Simulation summary

Within PBEsol, CdAl2SnSb4(010) (Cm) (4.5 Å thin film) is found to have a nearest-neighbor distance averaged over all atoms of 2.668 Å, a vertical distance between the film's topmost and bottommost nuclei of 3.214 Å and a shortest interatomic distance d_min of 2.600 Å.
Within LDA, Ni3Sn-type Mg0.75Cd0.25(10-11) (7.4 Å thin film) is found to have an E_vac − E_F of 3.90 eV.
Within PET-OMAD-S (machine-learned potential), Al3P2As(100) (Pmn2_1) (7.9 Å thin film) is found to have a surface energy per unit area of 0.92 J m-2.
VPtNi (Imm2) was studied in LDA, where its N(E) within ~0.4 eV of E_F equals 0.868 states/eV per atom.